## methylated amorphous SiO2 (a model of SiOCH), with 2.8 Si-CH3 and 1.4 OH per nm², carrying the product of Ru(chd)(CO)3 → Ru(chd)(CO)2* + CO, H2 adsorbed, 1.45 nm² cell
transition-state theory on r2SCAN+rVV10 results
remark: not checked against measurements; one patch of a glass that a learned potential made; the slab may have a lower form
log10 of the prefactor of molecular desorption in s⁻¹ (250 °C): 12.2
log10 of the rate constant of molecular desorption in s⁻¹ (150 °C): 12.3
log10 of the rate constant of molecular desorption in s⁻¹ (250 °C): 12.3
log10 of the rate constant of molecular desorption in s⁻¹ (350 °C): 12.3
log10 of the rate constant of molecular desorption in s⁻¹ (450 °C): 12.2

## amorphous TiO2 with 4.1 OH per nm², HfCl4 adsorbed on a full inhibitor layer of aniline (bound by aniline + OH* → C6H6N* + H2O; 2.7 per nm²), 1.46 nm² cell
transition-state theory on r2SCAN+rVV10 results
remark: not checked against measurements; one patch of a glass that a learned potential made; with estimated vibrations
log10 of the prefactor of molecular desorption in s⁻¹ (250 °C): 17.8

## pristine Ir(111), H2 adsorbed, 1.02 nm² cell
transition-state theory on r2SCAN+rVV10 results
log10 of the prefactor of molecular desorption in s⁻¹ (250 °C): 11.0
log10 of the rate constant of molecular desorption in s⁻¹ (150 °C): 11.4
log10 of the rate constant of molecular desorption in s⁻¹ (250 °C): 11.3
log10 of the rate constant of molecular desorption in s⁻¹ (350 °C): 11.3
log10 of the rate constant of molecular desorption in s⁻¹ (450 °C): 11.2

## amorphous Al<sub>2</sub>O<sub>3</sub> surface with an OH density of 7.2 nm⁻², MoCl5 adsorbed on a full inhibitor layer of (dimethylamino)dimethyl(octyl)silane (bound by SiMe2(nOct)(NMe2) + H* → SiC10H23* + C2H7N; 2.7 per nm²), 1.11 nm² cell
transition-state theory on r2SCAN+rVV10 results
remark: not checked against measurements; energies may be too low, as the slab itself rearranged; one patch of a glass that a learned potential made; the slab has a lower form; with estimated vibrations
log10 of the prefactor of molecular desorption in s⁻¹ (400 °C): 16.5

## β-Si3N4(0001) with 6.0 OH and 6.0 NH per nm², carrying the product of O-H* + MoCl5 → O-MoCl4* + HCl, H2 adsorbed, 1.50 nm² cell
transition-state theory on r2SCAN+rVV10 results
remark: not checked against measurements; the precursor's own reaction is doubtful; the slab has a lower form
log10 of the prefactor of molecular desorption in s⁻¹ (250 °C): 11.6
log10 of the rate constant of molecular desorption in s⁻¹ (150 °C): 12.3
log10 of the rate constant of molecular desorption in s⁻¹ (250 °C): 12.2
log10 of the rate constant of molecular desorption in s⁻¹ (350 °C): 12.1
log10 of the rate constant of molecular desorption in s⁻¹ (450 °C): 12.0

## native oxide of Co metal (wurtzite CoO(0001) model, 5.7 bridging OH groups per nm²), HfCl4 adsorbed on a full inhibitor layer of acetylacetone (enol) (bound by Hacac + OH* → C5H7O2* + H2O; 2.8 per nm²), less one molecule per cell,, 1.40 nm² cell
transition-state theory on r2SCAN+rVV10 results
remark: not checked against measurements; with estimated vibrations
log10 of the prefactor of molecular desorption in s⁻¹ (250 °C): 17.9

## amorphous HfO2 with 6.7 OH per nm², tetrakis(dimethylamido)hafnium adsorbed on a full inhibitor layer of CF3COOH (bound by CF3COOH + OH* → C2O2F3* + H2O; 4.2 per nm²), 1.19 nm² cell
transition-state theory on r2SCAN+rVV10 results
remark: not checked against measurements; one patch of a glass that a learned potential made; with estimated vibrations
log10 of the prefactor of molecular desorption in s⁻¹ (250 °C): 19.1

## pristine Ru(0001), RuO4 adsorbed on a full inhibitor layer of benzaldehyde (bound by benzaldehyde → C7H5O* + ½ H2; 2.5 per nm²), 1.57 nm² cell
transition-state theory on r2SCAN+rVV10 results
remark: not checked against measurements; with estimated vibrations
log10 of the prefactor of molecular desorption in s⁻¹ (250 °C): 17.7